r²SCAN run on IGZO (R3m) finished: high-frequency dielectric constant ε∞ = 4.06 [experiment: ZnInGaO4 (phase not stated): electronic permittivity 3.6]
r²SCAN run on B5 C1 K1 (Pm) finished: high-frequency dielectric constant ε∞ = 5.74, lowest optical phonon frequency at Γ = 174 cm⁻¹, highest Γ-point phonon frequency including LO–TO splitting = 1258 cm⁻¹